| Formula | Symmetry | Method | Gap slope with pressure [meV/GPa] | Theoretical gap slope with log volume [eV] | Theoretical least direct gap slope with log volume [eV] | Hydrostatic bulk modulus [GPa] |
|---|---|---|---|---|---|---|
| C40H26K2O8 | C2/c | r²SCAN+rVV10 | -15.5 | 0.27 | 0.29 | 17.7 |
| Ca2LaSbO6 | P21/c | r²SCAN | 24.1 | -3.14 | -4.55 | 130 |
| Rb3V5O14 | P31m | r²SCAN | 17.0 | -0.44 | -0.42 | 25.7 |
| Sc2Te3 | P-1 | r²SCAN+rVV10 | -90.7 | 3.84 | 2.48 | 42.3 |